Computed values

Q: What does r²SCAN+SOC give for C11H7NO6 in P-1?
A: The valence spin splitting is 0.00 meV, the valence spin splitting coefficient α is 0.00 eV Å, the conduction spin splitting is 0.00 meV and the conduction spin splitting coefficient α is 0.00 eV Å.

Q: What does r²SCAN+SOC give for Sr2CsIO6 in R3?
A: The valence spin splitting is 0.00 meV and the conduction spin splitting is 0.00 meV.

Task: estimate the r²SCAN+SOC result for Be2Cs2S3 in C2/c.
Answer: valence spin splitting 0.00 meV, valence spin splitting coefficient α 0.00 eV Å, conduction spin splitting 0.00 meV and conduction spin splitting coefficient α 0.00 eV Å

Task: estimate the r²SCAN+SOC result for Cd2Fr3Cl7 in I4/mmm.
Answer: valence spin splitting 0.00 meV, valence spin splitting coefficient α 0.00 eV Å, conduction spin splitting 0.00 meV and conduction spin splitting coefficient α 0.00 eV Å

Task: estimate the r²SCAN+SOC result for ordered W0.5Mo0.5O3 in P21/c.
Answer: valence spin splitting 0.00 meV, valence spin splitting coefficient α 0.00 eV Å, conduction spin splitting 0.00 meV and conduction spin splitting coefficient α 0.00 eV Å

Task: estimate the r²SCAN+SOC result for HgAg2SiSe3S in Cm.
Answer: valence spin splitting 40 meV, valence spin splitting coefficient α 0.25 eV Å, conduction spin splitting 0.00 meV and conduction spin splitting coefficient α 0.17 eV Å

Task: estimate the r²SCAN+SOC result for beta-silver orthovanadate.
Answer: valence spin splitting 25 meV and conduction spin splitting 0.00 meV

Task: estimate the r²SCAN+SOC result for C14H14N2O2S in P-1.
Answer: valence spin splitting 0.00 meV, valence spin splitting coefficient α 0.00 eV Å, conduction spin splitting 0.00 meV and conduction spin splitting coefficient α 0.00 eV Å